Simulation summary

With DFT (r2SCAN), we obtain for Ni₂BaSi₂ (Cmcm, orthorhombic) a shear modulus μ of 41 GPa and an elastic modulus (E) of 102 GPa.
Calculations on Tl2PbS2 (P-3m1) with DFT (r2SCAN) yield a shear modulus μ of 12 GPa and an elastic modulus (E) of 31 GPa.
With r²SCAN+rVV10, we obtain for Ti4NbIn3 (P4/mmm) a shear modulus μ of 59 GPa and an elastic modulus (E) of 152 GPa.
Calculations on delta-elemental chromium with DFT (r2SCAN) yield a shear modulus μ of 125 GPa and an elastic modulus (E) of 325 GPa. Measurements on Cr (bcc, Im-3m) find a Young's modulus of 279 GPa. Measurements on Cr (cubic, Im-3m) find a shear modulus of 114.72 GPa (298 K).
Calculations on Cr8Ru (I4/mmm) with DFT (r2SCAN) yield a shear modulus μ of 117 GPa and an elastic modulus (E) of 269 GPa.
With r²SCAN+rVV10, we obtain for In₂Se₅ (C2/m, monoclinic) a shear modulus μ of 13 GPa and an elastic modulus (E) of 33 GPa.
Calculations on Sn₅Se₇ (C2/m, monoclinic) with DFT (r2SCAN) yield a shear modulus μ of 16 GPa and an elastic modulus (E) of 40 GPa.
With DFT (r2SCAN), we obtain for inverse spinel magnesium orthostannate (Imma, orthorhombic) a shear modulus μ of 75 GPa and an elastic modulus (E) of 192 GPa.